1. alpha-quartz SiO2 (P3221): WC relative energy vs. the I-42d polymorph -15.58 meV atom⁻¹